{"compound": "SiH2Cl2 adsorbate on the Si termination of HfSi(210) (axis convention b < c < a)", "method": "optB88-vdW//rev-vdW-DF2", "remark": "the same calculation in rev-vdW-DF2 missed its lab check", "energy of adsorption (negative = exothermic) [eV]": -1.70, "E_form (ref. HCl(g), SiH4(g), H2(g)) [eV]": -3.35}
{"compound": "β-Si3N4(0001) with 6.0 OH and 6.0 NH per nm²", "system": "bis(2,4-dimethylpentadienyl)ruthenium adsorbed, 1.50 nm² cell", "method": "r2SCAN+rVV10", "remark": "not checked against measurements; the slab has a lower form", "ΔE_ads for the molecularly adsorbed state (negative = stable) [eV]": -0.90}
{"compound": "Cu(111) bearing 1.1 terrace Cl per nm²", "system": "etch step *CuCl + *Cl → CuCl2(g) (the Cu is an adatom, and takes Cl from the terrace), cell area 0.88 nm²", "method": "r2SCAN+rVV10", "remark": "not checked against measurements; a higher saddle may lie on the way; the saddle may be that of another motion", "Ea [eV]": 0.19, "transition-state energy relative to the adsorbed products [eV]": 0.31}
{"compound": "amorphous HfO2 with 6.7 OH per nm², carrying the product of O-H* + Ru(EtCp)2 → O-Ru(EtCp)* + EtCpH", "system": "reaction Ru(EtCp)* + H2 → RuH* + EtCpH, 1.19 nm² cell", "method": "HSE06-D3(BJ)//r2SCAN+rVV10", "remark": "not checked against measurements; from a constrained structure, not a true saddle; one patch of a glass that a learned potential made", "apparent activation energy relative to the separated reactants [eV]": 0.97}
{"compound": "cubic gallium arsenide", "system": "F_{As} defect, defect charge +2, F in a relaxed off-site position, scattering by free carriers excluded, 1e20 defects per cm³", "method": "r2SCAN + T-matrix and Boltzmann transport", "remark": "this method missed its lab check on dopants that give free carriers; the defect's scattering is probably a little low", "suppression of the phonon thermal conductivity at 300 K [%]": 59, "thermal resistivity increment ΔW (300 K) [m K/kW]": 34}
{"compound": "wurtzite GaN doped with Mg on 18.8% of cation sites and charge-compensated by vacancies on 6.25% of the N sites", "system": "stress-free, Ga39Mg9N45 SQS supercell, one configuration", "method": "r2SCAN+rVV10", "ECN(Ga)": 3.8, "d_mean(Ga), bond length [Å]": 1.937, "ECN(Mg)": 3.5, "d_mean(Mg), bond length [Å]": 2.031, "ECN(N)": 3.9, "d_mean(N), bond length [Å]": 1.951}
{"compound": "α-cristobalite SiO2(101) surface with 4.9 Cl atoms per nm²", "system": "surface Si atom (bonded to 3 O and Cl; 1.9 Å below the surface's top heavy atom; one of 4 alike)", "method": "r2SCAN ΔSCF on r2SCAN+rVV10 geometries", "remark": "its lab check passed, but had no case like this", "Si 2p3/2 binding energy (referenced to the vacuum level, calibrated to one measured line) [eV]": 109.19, "ΔEB(Si 2p3/2) relative to the substrate line [eV]": 0.15, "Si 2p3/2 initial-state shift vs. the substrate line [eV]": 0.19, "relaxation contribution to the Si 2p3/2 chemical shift with respect to the substrate peak [eV]": -0.04}
{"compound": "reaction Si2H6* → 2 SiH3* on Si-terminated C54-TiSi2(111) precovered with 3.7 N(CH3)2 per nm²", "system": "A = 1.36 nm²", "method": "optB88-vdW//rev-vdW-DF2", "remark": "the same calculation in rev-vdW-DF2 missed its lab check on clean surfaces' barriers; an adsorbed state may be short-lived; it may split as it lands; the layer rearranges into a higher form than its reference, and a lower one may exist", "energy barrier for the surface reaction from the adsorbed initial state [eV]": 0.91}
{"compound": "the reaction CHCHCCHO* → CHCHCCO* + H* on Ir(111)", "method": "r2SCAN+rVV10//rev-vdW-DF2", "remark": "not checked against measurements", "ΔEr (each adsorbed species calculated separately) [eV]": -0.01}
{"compound": "interstitial O at the Σ23 (5 -14 3)/(-5 -13 6) asymmetric GB of bcc Mo, θ = 40.5°", "system": "site ranked 3 of 86 by stability with a machine-learned interatomic potential (1 = most stable), 0.66 solute atoms/nm²", "method": "r2SCAN + Landauer transport", "remark": "this method missed its lab check on pure metals' clean boundaries", "increase in resistance-area product over the clean boundary [fΩ m²]": 0.019, "AR [fΩ m²]": 0.947, "mean electron reflection probability for incidence from the (5 -14 3) grain [%]": 53.9, "mean electron reflection probability for incidence from the (-5 -13 6) grain [%]": 53.2, "specific Landauer conductance (per unit area) [×10¹⁵ S/m²]": 0.5658}
{"compound": "gas-phase dissociative electron attachment e⁻ + Zn(NMe2)2 → Zn(NMe2) + NMe2⁻", "method": "ωB97M-V//ωB97X-D3(BJ)", "remark": "not checked against measurements", "thermodynamic threshold energy at 0 K [eV]": 2.50}
{"compound": "H/Si(111) at a coverage of one H on every top-layer Si atom", "system": "etch step (*Si)3Si• + ClF3(g) → (*Si)3SiF + ClF2(g) (the dangling bond taking F from ClF3), in-plane cell area of 1.15 nm²", "method": "RPBE//r2SCAN+rVV10", "remark": "not checked against measurements; includes a rearrangement after desorption; other bonds change too", "E_des of the gaseous product [eV]": -0.81}
{"compound": "monoclinic (P21/c) HfO2 with V on 12.5% of the cation sites and compensating vacancies on 3.12% of the cation sites", "system": "stress-free, one quasi-random Hf27V4O64 cell", "method": "DFT-PBEsol", "remark": "not checked against measurements", "shortest pseudocubic lattice parameter [Å]": 5.061, "median of the three pseudocubic lattice parameters [Å]": 5.118, "max(apc, bpc, cpc) [Å]": 5.306}
{"compound": "gas-phase ion-pair formation e⁻ + Ir(MeCp)(C2H4)2 → Ir(C2H4)2⁺ + MeCp⁻ + e⁻", "method": "PBE0-D3(BJ)//ωB97X-D3(BJ)", "remark": "not checked against measurements; a ground state's spin is unsure", "thermodynamic threshold energy at 0 K [eV]": 9.62}
{"compound": "Ga2O3 (amorphous)", "system": "O atom (bonded to 3 Ga; 3.75 Å from the defect) at an O vacancy holding one H (charge -1; as H on metal; the missing O was bonded to 3 Ga; nearest metals Ga at 1.7 Å, Ga at 1.9 Å, Ga at 2.2 Å, Ga at 2.7 Å and Ga at 3.2 Å)", "method": "DFT-r2SCAN", "remark": "not checked against measurements; a learned potential made the glass; metals trap two of the electrons, and in HSE06 such forms are almost never as stable as charge +1; without the cell's charged background, about 0.2 eV higher per unit of positive charge; with the core hole its sign may differ", "initial-state O 1s core-level shift (CLS) from the mean O binding energy in the defect-free film [eV]": -0.46, "O 1s binding energy shift in the initial-state approximation, relative to the same atom without the defect [eV]": -0.41}
{"compound": "F (interstitial) at the (110) NiAl // (0001) Ru coincidence interface", "system": "interfacial solute density of one atom per 0.93 nm², 8:15 surface cells in coincidence at 30°, ruthenium layer strained by -0.2% and -2.2%", "method": "DFT-r2SCAN", "remark": "not checked against measurements; an idealized interface, with no sites tried inside the Ru; the conductor would break within itself first", "free-surface segregation energy from an interstitial site in bulk NiAl (negative if bound) (solute on the Ru fracture surface) [eV]": -3.25}
{"compound": "ScSi (scandium monosilicide)", "space_group": "#63", "system": "off-stoichiometric, +0.2 at.% Si", "method": "PBEsol + dilute-defect thermodynamics", "remark": "the same calculation in r2SCAN missed its lab check on diffusion in compounds", "c-axis effective activation energy for diffusion mediated by Sc vacancies at 300 °C, E_f + Em [eV]": 3.20, "c-axis effective activation energy for diffusion mediated by Si vacancies at 300 °C, E_f + Em [eV]": 4.17, "apparent c-axis diffusion activation energy at 300 °C, Sc antisite–vacancy complex mechanism, formation plus migration [eV]": 10.96, "Q2V,eff (∥ c, 300 °C), E_f,2V + Em,2V [eV]": 5.01, "c-axis effective activation energy for diffusion mediated by Sc interstitials at 300 °C, E_f + Em [eV]": 7.61, "c-axis effective activation energy for diffusion mediated by Si interstitials at 300 °C, E_f + Em [eV]": 3.17}
{"compound": "isolated neutral Mo–Ba atom pair", "system": "putative electronic ground state", "method": "scalar-relativistic r2SCAN", "energy gap between the two lowest electronic configurations found at 0.45 Å [eV]": 0.82, "energy gap between the two lowest electronic configurations found at 0.5 Å [eV]": 0.01, "energy gap between the two lowest electronic configurations found at 0.6 Å [eV]": 0.38, "energy gap between the two lowest electronic configurations found at 0.7 Å [eV]": 0.81, "energy gap between the two lowest electronic configurations found at 1.2 Å [eV]": 0.12, "energy gap between the two lowest electronic configurations found at 1.3 Å [eV]": 0.27}
{"compound": "wurtzite GaN doped with Be on 18.8% of cation sites and charge-compensated by vacancies on 6.25% of the N sites", "system": "stress-free, Ga39Be9N45 SQS supercell, one configuration, monodomain", "method": "DFT-HSE06", "remark": "not checked against measurements", "e33 [C/m²]": 0.76, "e31 [C/m²]": -0.43, "e15 [C/m²]": -0.24, "e31,eff of a substrate-clamped thin film [C/m²]": -0.63}
{"compound": "reduced-density amorphous InGaZnO4 (ρ = 4.75 g cm⁻³)", "system": "O atom (bonded to 2 Ga and 1 Zn; 3.71 Å from the defect) at interstitial H (charge -1; as H on metal; nearest metals In at 1.7 Å, In at 3.0 Å, Ga at 3.2 Å, In at 3.3 Å and Zn at 3.6 Å)", "method": "DFT-r2SCAN", "remark": "such values missed their lab check; a learned potential made the glass; usually not the lowest form at this charge; the sign means little, as η is near 1", "¹⁷O QCC (C_Q) [MHz]": 4.23, "asymmetry parameter of the nuclear quadrupole interaction": 0.93}
{"compound": "isolated neutral Rh–Bi atom pair", "system": "lowest-energy state found, with respect to the isolated atoms", "method": "scalar-relativistic CCSD(T)", "remark": "not checked against measurements", "interatomic potential at 1 Å [eV]": 319.6, "interatomic potential at 1.1 Å [eV]": 207.5}
{"compound": "PSG with a 1:8 P:Si atomic ratio (modeled as Si32P4O74)", "system": "one HCl molecule, at one supercell's bottleneck, ringed by 9 Si, 1 P and 10 O atoms and centred 2.23 Å from the nearest atom of the empty host, with a closest H–O contact of 2.14 Å", "method": "rev-vdW-DF2 on r2SCAN+rVV10 geometries", "remark": "not checked against measurements; the glass is a bond-switching model; for the intact gas, which may also react with the glass", "permeation barrier (highest point on the lowest-barrier path through the glass, relative to the free gas) [eV]": 1.09, "diffusion barrier (highest point on the lowest-barrier path through the glass, relative to the lowest-energy site) [eV]": 1.33}
{"compound": "Ca2MgPt2", "space_group": "Immm", "method": "PBEsol + Boltzmann transport", "remark": "the same calculation in r2SCAN missed its lab check", "electrical resistivity due to phonon scattering at 673 K, current along a [micro-ohm cm]": 17.9, "phonon-limited electrical resistivity along b at 673 K [micro-ohm cm]": 18.5, "phonon-limited electrical resistivity along c at 673 K [micro-ohm cm]": 27.6, "direction-averaged phonon-limited resistivity at 673 K [micro-ohm cm]": 20.5}
{"compound": "reaction Ru(C2H5)Cp(CO)2* → Ru(cyclo[CCHCHCHCH])(C2H5)(CO)2* + H* on Ru(10-15) precovered with 8.9 NH per nm²", "system": "A = 1.69 nm²", "method": "RPBE//rev-vdW-DF2", "remark": "it binds differently on the clean surface", "ETS(covered) − ETS(clean), both relative to the gas phase [eV]": 2.69}